First-principles data

formula; method; remark; result
Sr3Sn2O7(100) (Cmcm)/ZnSe(110) (F-43m) interface, fit 2; r2SCAN+rVV10; -; "work of interfacial separation 0.461 J/m^2; d_min (film–substrate) 2.01 Å; interface dipole Δ -2.46 eV"
Ti3AlC(100) (Pm-3m)/Co2MnGe(100) (Fm-3m) interface; r2SCAN+rVV10; -; "work of interfacial separation 6.05 J/m^2; d_min (film–substrate) 1.94 Å; interfacial contact potential 0.141 eV"
Y3Ge5(010) (Fdd2)/AlTi4N3(0001) (P63/mmc) interface; r2SCAN+rVV10; -; "work of interfacial separation 3.35 J/m^2; d_min (film–substrate) 2.51 Å; interfacial contact potential -1.03 eV"
Ta2Ni(101) (I4/mcm)/TiN(100) (Fm-3m) interface; r2SCAN+rVV10; -; "work of interfacial separation 3.32 J/m^2; d_min (film–substrate) 1.96 Å; interfacial contact potential 1.60 eV"
Au(100) (Fm-3m)/Li3TaO4(001) (C2/c) interface, fit 2; r2SCAN+rVV10; this method failed a lab check: work of separation; work of interfacial separation 0.808 J/m^2
ZrIr3(111) (Pm-3m)/NdPt2(111) (Fd-3m) interface; r2SCAN+rVV10; -; "work of interfacial separation 4.21 J/m^2; d_min (film–substrate) 2.68 Å; interfacial contact potential 0.832 eV"
Fm-3m NbN(100) on P-3m1 HfS2(0001); r2SCAN+rVV10; this method failed a lab check: work of separation; work of interfacial separation 1.16 J/m^2
CaMg2N2(0001) (P-3m1)/Ge(111) (Fd-3m) interface; r2SCAN+rVV10; -; "work of interfacial separation 1.48 J/m^2; d_min (film–substrate) 1.90 Å; interface dipole Δ -2.62 eV"
VH2(111) (Fm-3m)/ZnAs2(010) (P21/c) interface; r2SCAN+rVV10; this method failed a lab check: work of separation; work of interfacial separation 0.683 J/m^2
YPt3(111) (Pm-3m)/Na(111) (Im-3m) interface; r2SCAN+rVV10; -; "work of interfacial separation 1.74 J/m^2; d_min (film–substrate) 2.86 Å; interfacial contact potential 1.71 eV"
I41/amd Sn(100) on Fm-3m Yb(111); r2SCAN+rVV10; -; "work of interfacial separation 1.96 J/m^2; d_min (film–substrate) 3.04 Å"
KTaO3(110) (Pm-3m)/BaSnO3(110) (Pm-3m) interface, fit 2; r2SCAN+rVV10; -; "work of interfacial separation 3.11 J/m^2; d_min (film–substrate) 1.98 Å; interface dipole Δ 0.335 eV"